{"formula": "m-HfO2", "case": "Hf-site Ca neighboring O-site S", "xc": "HSE", "remark": "the host may rearrange around Ca_Hf–S_O(+6); Ca_Hf–S_O(+6) may not be converged", "metastable ε(+6/+5) − Ev [eV]": 0.77, "metastable Ec − ε(+6/+5) [eV]": 4.92}
{"formula": "β-Ga2O3", "sg": "C2/m", "case": "Ga-site Li neighboring O-site S", "xc": "PBE0", "metastable ε(0/−1) − Ev [eV]": 2.93, "metastable ε(−1/−2) − Ev [eV]": 2.92}
{"formula": "cubic C", "sg": "Fd-3m", "case": "substitutional Al neighboring a C interstitial", "xc": "HSE", "remark": "Al_C–C_i(+2) has rearranged away from the named sites", "metastable ε(+2/+1) − Ev [eV]": 1.34, "metastable Ec − ε(+2/+1) [eV]": 3.97}
{"formula": "m-ZrO2", "case": "O-site F neighboring Zr-site Sr", "xc": "HSE", "remark": "the host may rearrange around F_O–Sr_Zr(+1)", "metastable ε(+1/0) − Ev [eV]": 1.30, "metastable Ec − ε(+1/0) [eV]": 3.91}
{"formula": "α-quartz SiO2", "case": "vacancy on the Si sublattice", "xc": "PBE0", "metastable ε(0/−1) − Ev [eV]": 4.73}
{"formula": "anatase TiO2", "sg": "I41/amd", "case": "N on O's site next to Y on Ti's site", "xc": "HSE", "remark": "N_O–Y_Ti(+4) has rearranged away from the named sites; N_O–Y_Ti(+4) may not be converged; the host may rearrange around N_O–Y_Ti(+4)", "metastable ε(+5/+4) − Ev [eV]": 0.73, "metastable Ec − ε(+5/+4) [eV]": 2.92, "metastable ε(+4/+3) − Ev [eV]": 2.14, "metastable Ec − ε(+4/+3) [eV]": 1.51}
{"formula": "hexagonal GaN", "case": "N-site P neighboring Ga-site Sc", "xc": "r²SCAN", "remark": "P_N–Sc_Ga(+6) can rearrange into a lower defect; P_N–Sc_Ga(+6) may not be converged", "metastable ε(+6/+5) − Ev [eV]": -0.15}
{"formula": "zinc-blende GaP", "sg": "F-43m", "case": "vacancy on the P sublattice", "xc": "r²SCAN", "remark": "v_P(-3) can rearrange into a lower defect; v_P can rearrange into a lower defect; a lower state of v_P(-3) may be missing", "metastable ε(−2/−3) − Ev [eV]": 1.73}